SrTlO6I (P312)
functional: MACE-MPA-0 (machine-learned potential)
bulk modulus: 69 GPa

BaPdZn3 (Pm-3m)
functional: MACE-MPA-0 (machine-learned potential)
bulk modulus: 49 GPa

Mn2Al3Ga3 (Cmm2)
functional: PET-OMat-S (machine-learned potential)
bulk modulus: 105 GPa

KLiTeBr4Cl2 (C2)
functional: MACE-MPA-0+D3(BJ) (machine-learned potential)
bulk modulus: 16 GPa